We ran RPBE on one adsorbed Re atom on an Ni(111) substrate (remark: the same calculation in r2SCAN+rVV10 missed its lab check on barriers; functionals disagree on its spin) and found that its lowest hopping diffusion barrier is 0.078 eV.

When the reaction OH* + tBuOH → OtBu* + H2O (surface group's replacement) on bixbyite In2O3(111) with a bridging hydroxyl coverage of 3.4 OH/nm² (in-plane supercell area 1.78 nm²) is calculated with transition-state theory on ωB97M-V//r2SCAN+rVV10 (remark: not checked against measurements; the barrier may be largely the molecule's release from another site; the product isn't quite the equation's; the products lie above the transition state), the log10 of the rate coefficient in s⁻¹ for crossing the barrier out of the adsorbed state at 100 °C is 8.8, the log10 of the rate coefficient in s⁻¹ for crossing the barrier out of the adsorbed state at 200 °C is 9.6, the log10 of the rate coefficient in s⁻¹ for crossing the barrier out of the adsorbed state at 300 °C is 10.1 and the log10 of the rate coefficient in s⁻¹ for crossing the barrier out of the adsorbed state at 400 °C is 10.5.

When the reaction InF3(g) + SiH2Cl2(g) → In(SiHCl2)F2(g) + HF(g) is calculated with transition-state theory with Eckart tunneling on CCSD(T)//ωB97X-D3(BJ) (remark: not checked against measurements; its basis overbinds saddles with such heavy atoms, so the barrier is probably too low), the log10 of the high-pressure-limit rate constant (cm³ molecule⁻¹ s⁻¹) at 100 °C is -26.7, the log10 of the high-pressure-limit rate constant (cm³ molecule⁻¹ s⁻¹) at 200 °C is -24.0, the log10 of the high-pressure-limit rate constant (cm³ molecule⁻¹ s⁻¹) at 300 °C is -22.2 and the log10 of the high-pressure-limit rate constant (cm³ molecule⁻¹ s⁻¹) at 400 °C is -20.9.

We ran rev-vdW-DF2 on AlH3(N(CH3)3) adsorbed on Al-terminated γ-TiAl(110) precovered with 6.6 I per nm² (1.37 nm² cell) (remark: this method missed its lab check on clean surfaces; the layer rearranges into a higher form than its reference, and a lower one may exist; it may split as it lands; may include a further rebuilding of the surface; it binds differently on the clean surface) and found that its adsorption energy penalty vs. the clean surface (positive = weaker binding) is 0.90 eV.

We ran BEEF-vdW on rescaled rev-vdW-DF2 geometries on atomic F adsorbed as a layer on the Al- and Ru-terminated (110) face of RuAl (θ_F = 5.3 atoms/nm²) (remark: the same calculation in rev-vdW-DF2 missed its lab check on pure metals) and found that its mean E_ads per F from HF(g) with release of ½ H2(g), negative for exothermic adsorption is -0.98 eV.

When an ordered monolayer of the phosphonic acid C4H11O3P (R-PO(OH)2 → RPO3H* + ½ H2, R = butyl) on bare Al(111) (4.84 molecules per nm², 1 per cell) is calculated with BEEF-vdW on rev-vdW-DF2 geometries (remark: this kind of calculation missed its lab check; such changes were mostly too negative; a thicker slab binds a little more weakly), the work function shift ΔΦ on coating is -2.07 eV.

We ran r2SCAN meta-GGA on interstitial Mn in cubic BAs (space group F-43m) (in the lowest form on its migration path) (remark: not checked against measurements) and found that its relaxation volume ΔV_rel of the 0 charge state is 10.7 Å^3.

When PtF6 + CH3SH → Pt(CH3S)F5 + HF (gas-phase protonolysis) is calculated with transition-state theory with Eckart tunneling on PW6B95-D3(BJ)//ωB97X-D3(BJ) (remark: the same calculation in ωB97M-V missed its lab check on rates; in ωB97M-V at 300 °C it's limited by collisions, so only an upper bound; one step's saddle wasn't found in DFT; overstated, as the saddle lies below the reactants; strong spin-orbit coupling is left out), the log10 of the high-pressure-limit rate constant (cm³ molecule⁻¹ s⁻¹) at 100 °C is -9.5, the log10 of the high-pressure-limit rate constant (cm³ molecule⁻¹ s⁻¹) at 200 °C is -9.4, the log10 of the high-pressure-limit rate constant (cm³ molecule⁻¹ s⁻¹) at 300 °C is -9.4 and the log10 of the high-pressure-limit rate constant (cm³ molecule⁻¹ s⁻¹) at 400 °C is -9.3.

We ran RPBE on r2SCAN geometries on vacancy-mediated iridium diffusion in TaN (tantalum nitride) (space group P-6m2, hexagonal) (substitutional on the Ta site, paired with V_Ta) (remark: the same calculation in r2SCAN missed its lab check; may not be converged with the cell's size) and found that its diffusion activation energy at constant vacancy concentration is 2.10 eV.

When W-for-Ti substitutional defect at the coincidence heterointerface between C54 TiSi2(001) and Ta-terminated WC-type TaN(0001) (1 solute per 1.38 nm², 7:19 surface-cell coincidence, twist 4.2°, TaN strain -1.2% and -1.8%, axes set so that a < b < c) is calculated with DFT (PBEsol) (remark: not checked against measurements; an idealized interface, with no sites tried inside the TaN), the solute segregation energy to the energetically preferred site from a substitutional site in bulk TiSi2 (negative if bound) is -0.08 eV.

When a two-layer ZrSSe on SnSe2 heterostructure in the AbC CaB stacking, with S-Zr-Se sequence from the bottom in the top layer (site order bottom to top, uppercase = anion, coherently strained layers) is calculated with optB86b-vdW (remark: not checked against measurements), the dipole potential step (upper vacuum relative to lower vacuum) is -186.5 mV.

When Bi at the Σ11 (332)[1-10] symmetric tilt grain boundary in bcc Mo (most stable site, one solute atom per 0.93 nm²) is calculated with r2SCAN meta-GGA, the nearest Mo neighbor distance of the Bi solute is 2.78 Å, the q_Bader of the Bi solute is -0.27 e and the V_Voronoi of the Bi solute is 19.2 Å^3.

When the band of the O-H stretch of OH bonded to Hf (one mode per cell) at the reacting site before the step O-H* + HfCl4 → O-HfCl3* + HCl on amorphous HfO2 surface carrying 6.7 × 10¹⁴ OH/cm² (1.2 nm² per periodic cell) is calculated with DFT (PBEsol) (remark: such values missed their lab check in r2SCAN+rVV10; one small patch, and a learned potential made the glass), the harmonic wavenumber is 3747 1/cm.

When Ta_Hf in free-standing monolayer 1T-HfS2 is calculated with r2SCAN+rVV10 + SOC (remark: depends on the cell's size; such values missed their lab check), the trap level Et − Ev (0/-) is 1.58 eV, the trap depth Ec − Et (0/-) is -0.01 eV and the defect level ε(0/-1) with respect to the vacuum level is -5.06 eV.

We ran r2SCAN+rVV10 on the etch step *ZnF2 + *O + HF(g) + H2O(g) → *ZnF2-F + *O-H + H2O(g), where F is shared with Zn and Zn (HF splitting its H-F bond over ZnF2 and O, with H2O as the proton's relay) on fluorinated wurtzite ZnO(0001), with 5.6 bridging F per nm² (1.08 nm² slab cell) (remark: the polar slab has an unscreened field) and found that its zero-point energy correction to the activation barrier, relative to the adsorbed state is -0.10 eV, its ZPE(TS) − ZPE(separated reactants) is 0.10 eV and its zero-point contribution to E_coads of both molecules before reaction is 0.20 eV.

When aqueous Si-Ge scission with F⁻ as the etching species (SiH2(GeH3)-GeH3 cluster for SiGe) (no additional explicit waters, 1 M etchant, associative pathway) is calculated with DLPNO-CCSD(T)/CBS//B3LYP-D4 plus ωB97M-V/SMD solvation (remark: this method missed its lab check; with so few waters the separated reactants lie too high, so the etchant seems too reactive), the Gibbs free energy of the reactant complex relative to the separated reactants at 25 °C is 16.6 kJ mol⁻¹, the Gibbs free energy of the intermediate (adduct) relative to the separated reactants at 25 °C is -35.5 kJ mol⁻¹ and the ΔG(separated reactants → product complex) at 25 °C is -16.4 kJ mol⁻¹.

When randomly distributed N interstitials in AlIr (space group Pm-3m, cubic) (defect-to-lattice-site ratio 11.8:100, initialized at the site selected by a machine-learned force field, phonons excluded, orientational average) is calculated with LDA + Kubo-Greenwood on PBEsol geometries (remark: not checked against measurements; spin-orbit coupling, which is left out, would probably raise it; the interstitials may not be on their most stable site; another site could change it twofold or more; many interstitials left their starting site), the ρ0 is 191 micro-ohm cm and the ρ_res/c (c = defect concentration) is 16 μΩ cm per % of sites.

When a magnesium-for-hafnium substitution next to an oxygen vacancy in HfZrO4 (HZO) (space group Pc, monoclinic) (on the O sublattice with 2 Hf and 1 Zr neighbours, average bond length 2.11 Å, total magnetization 0 μB for q = 0 and 1 μB for q = -1) is calculated with DD-r2SCAN (remark: the host also self-traps holes; such values missed their lab check), the emission linewidth at 0 K for hole capture by the -1 charge state is 0.53 eV.

We ran DD-r2SCAN on Ca on Zr's site next to Nb on Zr's site in monoclinic ZrO2 (space group P21/c) (in its lowest form at each charge) (remark: not checked against measurements) and found that its minimum principal component of the elastic dipole tensor, charge state -1, Fermi level at the valence band maximum (positive for expansion) is 1.9 eV, its intermediate principal value of the elastic dipole tensor (positive = expansive) for charge state -1, Fermi level at the VBM is 2.4 eV and its highest elastic dipole principal value for the defect with charge -1, Fermi level at the top of the valence band (expansion positive) is 8.8 eV.

When a scandium-for-silicon substitution next to a vanadium-for-silicon substitution in 4H-silicon carbide (lowest-energy structure taken separately for each charge) is calculated with HSEsol (remark: not checked against measurements), the minimum principal component of the elastic dipole tensor, charge state -1, Fermi level at the valence band maximum (positive for expansion) is 16.9 eV, the intermediate principal value of the elastic dipole tensor (positive = expansive) for charge state -1, Fermi level at the VBM is 18.2 eV and the highest elastic dipole principal value for the defect with charge -1, Fermi level at the top of the valence band (expansion positive) is 22.6 eV.

When Na on Ga's site in beta-Ga2O3 (space group C2/m) (on the Ga site with 6 O neighbours at a mean 2.00 Å, net spin 1 μB at charge -1 and 0 μB at charge -2) is calculated with DD-r2SCAN (remark: such values missed their lab check), the photoluminescence linewidth at 0 K for recombination of a conduction-band electron with the defect in charge state -1 is 0.58 eV.

When ZrO2 + 6.25 at.% Ba (cation basis), orthorhombic Pbca, antipolar, with 3.12% of O sites empty to balance the dopant charge (epitaxially strained to the (001) plane of the polar phase at 0% biaxial strain, in its own lowest-energy orientation, single Zr30Ba2O62 SQS) is calculated with DFT (PBEsol) (remark: not checked against measurements), the energy relative to the polar o-phase (Pca2_1) film is -18.5 meV per formula unit.

We ran detailed balance with unit sticking on r2SCAN+rVV10//rev-vdW-DF2 on AlH3 adspecies on the Al termination of Ni2Al3(10-11) (remark: the same calculation in rev-vdW-DF2 missed its lab check on binding energies) and found that its log₁₀ of the desorption rate coefficient in s⁻¹ at 200 °C is -10.7, its log₁₀ of the desorption rate coefficient in s⁻¹ at 300 °C is -5.9 and its log₁₀ of the desorption rate coefficient in s⁻¹ at 400 °C is -2.5.

We ran r2SCAN meta-GGA on N_O point defect close to the interface of amorphous SiO2 on amorphous InGaZnO4 (1.3 Å from interface 1 in a-InGaZnO4, coordinated by 1 Ga and 2 In) (remark: one site in one model; a metastable level in HSE06; the glass itself may hold the carrier; not converged with the cell's size; the same calculation in HSE06 missed its lab check) and found that its E(+1/0) − EV, with EV of amorphous InGaZnO4 is 0.33 eV.

We ran PBEsol ΔSCF on HSE06 geometries on a Ga atom (bonded to 2 N at 1.92 to 1.95 Å and 2 O at 1.93 to 1.97 Å; 1.8 Å from the defect's centre; 0.9 Å into the GaN from the interface at the Ga face (0001) of GaN) at an N vacancy (charge +3; 1.5 Å into the GaN from the interface at the Ga face (0001) of GaN) in a stack of Al2O3 on GaN(0001) (remark: atoms' shifts narrowly missed their lab check; one small model of the interface; the glass has partly ordered; includes a wider rearrangement of the stack; atoms move off their sites) and found that its Ga 2p binding energy shift with respect to the same atom without the defect is 1.56 eV, its contribution of initial-state effects to the gallium 2p XPS shift compared with the same atom without the defect is 1.51 eV and its Ga 2p ΔBE, final-state part (with defect minus without, same atom) is 0.05 eV.

We ran PBEsol ΔSCF on HSE06 geometries on an O atom (bonded to 1 H at 1.00 Å and 2 Ga at 1.80 to 2.00 Å; bonded to the added H; 2.4 Å into the amorphous InGaZnO4 from the interface) at an O vacancy with added 2 H (charge +4; 1.9 Å into the amorphous InGaZnO4 from the interface) in a stack of a-Al2O3/a-InGaZnO4 stack (remark: atoms' shifts narrowly missed their lab check; one small model of the interface; includes a wider rearrangement of the stack; atoms move off their sites; the passivant doesn't stay bonded at the defect) and found that its O 1s core-level shift with respect to the mean binding energy in the interior of a-InGaZnO4 without the defect is 2.42 eV, its O 1s initial-state shift with respect to the average binding energy in the interior of the amorphous InGaZnO4 without the defect is 1.45 eV and its final-state contribution to the O 1s core-level shift relative to the mean line inside defect-free amorphous InGaZnO4 is 0.97 eV.

We ran RPBE//r2SCAN+rVV10 on the etch step (*Si)(*SiF)2SiF + Cl2(g) → (*Si)(*SiF)SiClF + *SiClF (Cl2 breaking the Si-Si chain bond) on Si(110), with one F on each top Si atom (1.25 nm² cell) (remark: not checked against measurements) and found that its initial-state adsorption energy Ead (negative for binding) is 0.22 eV and its E(product) − E(separated reactants) is -0.09 eV.

We ran RPBE//rev-vdW-DF2 on the dissociation of adsorbed Ru(CH2CHCHCH2)(CO)3 into adsorbed Ru(CH2CHCHCH)(CO)3 and H on NH-precovered Ru(0001) (7.5 NH per nm²) (slab cell with a surface area of 1.59 nm²) (remark: a ligand is bound by another atom than usual; the layer has a lower arrangement that the search missed; the reactant is unbound in this method, so this means little) and found that its barrier height from the adsorbed reactant to the transition state is 0.81 eV.

When a near-interface Ga dangling bond with three N back-bonds at SiO2 on both polar faces of GaN (0.7 Å into the GaN from interface 1, the Ga face, (0001), of GaN against SiO2, total charge 0, reaction: among the atoms of Ga-H + HF, a step that breaks Ga-H and F-H and forms Ga-F, Ga-H and H-H) is calculated with HSE06 hybrid DFT (remark: one path at one site in one model; an end point may not be fully relaxed; the path dips below its start; not checked against measurements), the initial state (IS) energy with the noninteracting neutral passivated defect and HF gas molecule as the reference is -0.53 eV.

We ran ωB97X-D3(BJ) on the reactant complex of the gas-phase protolysis BBr3 + (CH3)2NNH2 → BBr2NHN(CH3)2 + HBr (singlet) and found that its H-Br internuclear distance for the bond formed in going from reactants to products is 2.63 Å and its MBO(H–Br) for the bond formed during the reaction is 0.04.

When Cr on Si's site in NiSi (space group Pnma) is calculated with PBEsol on r2SCAN geometries (remark: not checked against measurements), the solution energy of Cr relative to bulk Cr and bulk Si is 2.39 eV.

When vacancy-mediated zirconium diffusion in NbB2 (niobium diboride) (space group P6/mmm, hexagonal) (substitutional on the Nb site, paired with V_Nb) is calculated with r2SCAN meta-GGA (remark: this method missed its lab check; the ideal crystal is unstable in this method), the diffusion activation energy at constant vacancy concentration is 6.08 eV.